Computed values

[r2SCAN meta-GGA] K₃TaSeTe₃ (#160), -1% uniaxial strain along [0001]: directionally averaged hole effective mass (harmonic mean) = 0.711 m₀
[AM05] Li₂AlGaSSe₃ (#1): directionally averaged hole effective mass (harmonic mean) = 0.556 m₀
[DFT-LDA] GaNbO₄ (gallium orthoniobate) (#12), +1.5% uniaxial strain along [100] (remark: doubtful): directionally averaged hole effective mass (harmonic mean) = 2.748 m₀
[r2SCAN+rVV10] GeI₂ (germanium(II) iodide) (#186), on the lattice of GeAt2: directionally averaged hole effective mass (harmonic mean) = 1.566 m₀
[SCC-DFTB+LJ (tight binding)] C₃₀H₁₈ (#14), at 2 GPa (remark: doubtful): directionally averaged hole effective mass (harmonic mean) = 3.973 m₀
[rVV10] C₁₀H₄N₂S₂ (#14), +3% biaxial strain in the (010) plane: directionally averaged hole effective mass (harmonic mean) = 2.464 m₀
[HSE06 hybrid DFT] lanthanum potassium fluoride LaKF₄ (#123) (remark: doubtful): directionally averaged hole effective mass (harmonic mean) = 2.714 m₀
[r2SCAN+D4] C₁₆H₆Cl₂N₄ (#14), at 6 GPa: directionally averaged hole effective mass (harmonic mean) = 1.678 m₀
[AM05] Sr₂TeSe₂ (#139), at 1 GPa: directionally averaged hole effective mass (harmonic mean) = 0.506 m₀
[DFT (PBEsol)] magnesium copper gallium selenide Mg₂CuGaSe₄ (#82), at 6 GPa: directionally averaged hole effective mass (harmonic mean) = 0.447 m₀
[optPBE-vdW] In₂Al₄As₃P₃ (#156): directionally averaged hole effective mass (harmonic mean) = 0.258 m₀
[SCAN] Pb2Ta2O7 (C2/m): directionally averaged hole effective mass (harmonic mean) = 0.789 m₀
[r2SCAN meta-GGA] InF3 (R-3c), -2% biaxial strain in the (0001) plane (remark: doubtful): directionally averaged hole effective mass (harmonic mean) = 3.492 m₀
[SG4] Li3AuS2 (R32) (remark: doubtful): directionally averaged hole effective mass (harmonic mean) = 2.824 m₀
[DFT (PBEsol)] Sc₂O₂Se (#164): directionally averaged hole effective mass (harmonic mean) = 0.452 m₀, Hill shear modulus = 74.99 GPa, E_VRH = 190.3 GPa, second-order elastic constant C11 = 224.5 GPa, second-order elastic constant C12 = 95.88 GPa
[MVS] CSe₂ (carbon diselenide) (#62): directionally averaged hole effective mass (harmonic mean) = 1.192 m₀
[r2SCAN meta-GGA] potassium barium phosphide KBaP (#216), -1.2% biaxial strain in the (110) plane (remark: doubtful): directionally averaged hole effective mass (harmonic mean) = 1.308 m₀
[MS2] ordered Mo₀.₇₅W₀.₂₅Te₂ (#44), +1.5% biaxial strain in the (010) plane, other dimensions held: directionally averaged hole effective mass (harmonic mean) = 1.331 m₀
[DFT (PBEsol)] potassium copper sulfide KCuS (#63): directionally averaged hole effective mass (harmonic mean) = 0.237 m₀
[DFT (PBEsol)] LaTaO₄ (lanthanum orthotantalate) (#61), +2.4% biaxial strain in the (001) plane: directionally averaged hole effective mass (harmonic mean) = 0.941 m₀, strain energy per atom = 14.38 meV per atom, mean in-plane stress σ_∥ (positive = tensile) = 6.594 GPa
[GLLB-SC] Sb₂S₃ (antimony(III) sulfide) (#167): directionally averaged hole effective mass (harmonic mean) = 0.977 m₀
[DFT (PBEsol)] CdH₂F₄ (#70) (remark: doubtful: two programs disagree under PBEsol): directionally averaged hole effective mass (harmonic mean) = 6.546 m₀
[N12] Pb2CaB2Se6 (C2/m): directionally averaged hole effective mass (harmonic mean) = 0.790 m₀
[rVV10] C₆H₄Br₂O₂Se (#7), at 2 GPa (remark: doubtful: two programs disagree under rVV10): directionally averaged hole effective mass (harmonic mean) = 4.119 m₀
[HISS] C₅FeO₅ (#15), +2% biaxial strain in the (001) plane (remark: doubtful): directionally averaged hole effective mass (harmonic mean) = 7.271 m₀
[HSE06 hybrid DFT] cobalt manganese titanium oxide CoMn₂TiO₆ (#146) (remark: doubtful): directionally averaged hole effective mass (harmonic mean) = 4.628 m₀
[TASK] Sr₃As₂ (tristrontium diarsenide) (#167) (remark: doubtful): directionally averaged hole effective mass (harmonic mean) = 1.500 m₀
[optPBE-vdW] C₁₃H₉BrN₂O₂Te (#14) (remark: doubtful): directionally averaged hole effective mass (harmonic mean) = 5.986 m₀
[SG4] LiAgAlInS₄ (#82), +0.75% shear strain between [001] and [100] (remark: doubtful): directionally averaged hole effective mass (harmonic mean) = 1.526 m₀
[DFT (PBEsol)] lithium lutetium niobium oxide LiLu₂NbO₆ (#14), +1.6% biaxial strain in the (010) plane, other dimensions held (remark: doubtful): directionally averaged hole effective mass (harmonic mean) = 2.242 m₀
[optB86b-vdW] C20H28Br2O4 (P21/c) (remark: doubtful): directionally averaged hole effective mass (harmonic mean) = 4.746 m₀
[r2SCAN+rVV10] GeSn2Zn3O6 (P4mm), at 2 GPa: directionally averaged hole effective mass (harmonic mean) = 0.876 m₀